| Compound | Space group | System | Functional | Remark | Result |
|---|---|---|---|---|---|
| Sn2SiGe2 | Cm | - | DFT (PBEsol) | - | mean density of states in a window of roughly ±0.4 eV centred on EF 0.103 states/eV per atom; polycrystalline shear modulus in the Voigt-Reuss-Hill approximation 34.36 GPa; Hill Young's modulus EH 85.84 GPa; ν_VRH 0.249; empirically estimated Vickers hardness 5.189 GPa |
| Mn2Fe5Co | R3m | - | DFT (PBEsol) | - | mean density of states in a window of roughly ±0.4 eV centred on EF 1.575 states/eV per atom |
| Ca3Ir4Sn4 | I-43m | - | r2SCAN meta-GGA | - | mean density of states in a window of roughly ±0.4 eV centred on EF 0.449 states/eV per atom |
| Pd2Ca3 | P4/mbm | neutral Ca vacancy (6-fold site), 30-atom simulation cell | r2SCAN meta-GGA | - | mean density of states in a window of roughly ±0.4 eV centred on EF 0.447 states/eV per atom |
| AgAu2Y3Cd3 | P-62m | - | r2SCAN meta-GGA | - | mean density of states in a window of roughly ±0.4 eV centred on EF 0.634 states/eV per atom; polycrystalline shear modulus in the Voigt-Reuss-Hill approximation 25.60 GPa; Hill Young's modulus EH 69.69 GPa; C11 118.1 GPa; C12 64.59 GPa; C13 76.33 GPa |
| ZrPd2Au | I4/mmm | Ag substituting for Pd, 1 in 16 | r²SCAN+SOC | - | mean density of states in a window of roughly ±0.4 eV centred on EF 0.342 states/eV per atom |
| Co3RuSi8 | Fmmm | - | HSE06 hybrid DFT | - | mean density of states in a window of roughly ±0.4 eV centred on EF 0.321 states/eV per atom |
| CdSe | Fm-3m | - | r2SCAN meta-GGA | - | mean density of states in a window of roughly ±0.4 eV centred on EF 0.275 states/eV per atom |
| AlPt3 | I4/mcm | Fe-for-Al substitution, on 1 of 8 sublattice sites | DFT (PBEsol) | - | mean density of states in a window of roughly ±0.4 eV centred on EF 0.582 states/eV per atom; spin polarization near the Fermi level 0.81 %; maximum local spin moment 3.387 Bohr magnetons |
| ZrMnRh2 | P4/mmm | neutral Mn vacancy, 32-atom cell | DFT (PBEsol) | not the ground state | mean density of states in a window of roughly ±0.4 eV centred on EF 0.585 states/eV per atom; spin polarization near the Fermi level 9.14 %; total magnetic moment per cell 31.97 Bohr magnetons |
| GaTi2N MAX phase | - | - | DFT-LDA | - | mean density of states in a window of roughly ±0.4 eV centred on EF 0.438 states/eV per atom |
| Ni5Co5Y2 | Pmmm | Pt-for-Co substitution (next to 3 Co and 5 Ni), on 1 of 10 sublattice sites | r2SCAN meta-GGA | - | mean density of states in a window of roughly ±0.4 eV centred on EF 0.817 states/eV per atom; spin polarization near the Fermi level -61.45 %; total magnetic moment per cell 19.36 Bohr magnetons; maximum local spin moment 1.944 Bohr magnetons |
| Sc7Te | Cmcm | - | DFT-LDA | - | mean density of states in a window of roughly ±0.4 eV centred on EF 1.381 states/eV per atom |
| YPdZnGe2 | I-4m2 | - | r²SCAN+SOC | - | mean density of states in a window of roughly ±0.4 eV centred on EF 0.207 states/eV per atom |
| Ir6FeRu | P4/mmm | Os-for-Ru substitution, on 1 of 4 sublattice sites | r2SCAN meta-GGA | - | mean density of states in a window of roughly ±0.4 eV centred on EF 0.810 states/eV per atom; total magnetic moment per cell 0.000 Bohr magnetons; maximum local spin moment 3.351 Bohr magnetons |
| ZnPt | Pmmn | - | SG4 | - | mean density of states in a window of roughly ±0.4 eV centred on EF 0.331 states/eV per atom |
| Ti | P6/mmm | - | DFT-LDA | - | mean density of states in a window of roughly ±0.4 eV centred on EF 1.249 states/eV per atom |
| NbTiSi2As2 | P4mm | neutral Si vacancy, 24-atom simulation cell | DFT (PBEsol) | - | mean density of states in a window of roughly ±0.4 eV centred on EF 0.382 states/eV per atom |
| CuNi3 | I4/mmm | - | r²SCAN+rVV10 | - | mean density of states in a window of roughly ±0.4 eV centred on EF 1.056 states/eV per atom; spin polarization near the Fermi level -68.34 %; maximum local spin moment 0.628 Bohr magnetons |
| Nb3B2 | P4/mbm | N-for-B substitution, on 1 of 12 sublattice sites | HSE06 hybrid DFT | - | mean density of states in a window of roughly ±0.4 eV centred on EF 0.226 states/eV per atom |
| SnGe3 | R-3m | Si-for-Sn substitution, on 1 of 8 sublattice sites | DFT-LDA | - | mean density of states in a window of roughly ±0.4 eV centred on EF 0.063 states/eV per atom |
| Rh2ScSi2 | I4/mmm | - | DFT (PBEsol) | - | mean density of states in a window of roughly ±0.4 eV centred on EF 0.431 states/eV per atom |
| Sn2Ag3Au7 | P2/m | Bi-for-Sn substitution, on 1 of 4 sublattice sites | OFR2 | - | mean density of states in a window of roughly ±0.4 eV centred on EF 0.362 states/eV per atom |
| Pd2Li | Fd-3m | neutral Li vacancy, 24-atom simulation cell | DFT-LDA | - | mean density of states in a window of roughly ±0.4 eV centred on EF 0.543 states/eV per atom |
| ZnRu2V | Fm-3m | neutral Zn vacancy, 32-atom simulation cell | HSE06 hybrid DFT | - | mean density of states in a window of roughly ±0.4 eV centred on EF 0.705 states/eV per atom |
| Co3Ir3W2 | Amm2 | Ni-for-Ir substitution (site 1 of 2), on 1 of 12 sublattice sites | r²SCAN+rVV10 | - | mean density of states in a window of roughly ±0.4 eV centred on EF 0.543 states/eV per atom; spin polarization near the Fermi level 8.43 %; total magnetic moment per cell 12.21 Bohr magnetons; maximum local spin moment 1.482 Bohr magnetons |
| Fe3Ge | Pm-3m | Ag-for-Ge substitution, doped with 25% silver | DFT (PBEsol) | - | mean density of states in a window of roughly ±0.4 eV centred on EF 0.693 states/eV per atom; spin polarization near the Fermi level -31.13 %; total magnetic moment per cell 27.32 Bohr magnetons; maximum local spin moment 2.327 Bohr magnetons |
| WAs2 | C2/m | Au substituting for W, 1 in 12 | r²SCAN+SOC | - | mean density of states in a window of roughly ±0.4 eV centred on EF 0.402 states/eV per atom |
| PbSnIn2Pt4Ba4Ge8 | I4mm | - | HSEsol | - | mean density of states in a window of roughly ±0.4 eV centred on EF 0.282 states/eV per atom; ΔH_mix relative to Ba2Pt2InSnGe4 (P4mm) and Ba2Pt2InPbGe4 (P4mm) 0.231 meV per atom |
| GaCuTi4N2 | P-6m2 | neutral Cu self-interstitial, 32-atom simulation cell | HSE06 hybrid DFT | - | mean density of states in a window of roughly ±0.4 eV centred on EF 0.407 states/eV per atom |
| Sn2NiCu3Ag2 | Pm | - | r²SCAN+rVV10 | - | mean density of states in a window of roughly ±0.4 eV centred on EF 0.351 states/eV per atom |
| BaSrZn2 | R3m | - | HSE12 | - | mean density of states in a window of roughly ±0.4 eV centred on EF 0.747 states/eV per atom |